Computed values

When the reaction Ru(EtCp)* + H2 → RuH(EtCp)* + H* (with that H on an atom that held the fragment) on TiN(111), with a full layer of O in the places of the next N, and H on one O in three, carrying the product of O-H* + Ru(EtCp)2 → O-Ru(EtCp)* + EtCpH (0.93 nm² cell) is calculated with r²SCAN+rVV10 (remark: not checked against measurements; the precursor's own reaction is doubtful; the reference surface relaxed to a lower form), the activation barrier (from the adsorbed state) is 0.56 eV, the transition-state energy (relative to the separated reactants) is 0.46 eV and the reaction energy (from the separated reactants to the adsorbed products) is 0.32 eV. We ran RPBE//r²SCAN+rVV10 on the reaction MoOCl4 → MoOCl3* + Cl* on bare Ru(10-10) (0.92 nm² cell) (remark: r2SCAN+rVV10 missed its lab check on barriers; a bond of the adsorbed molecule is much longer than in the gas; its electronic state is in doubt; other bonds change too; r2SCAN+rVV10's magnetism here may be an artefact) and found that its activation barrier (from the adsorbed state) is 0.13 eV.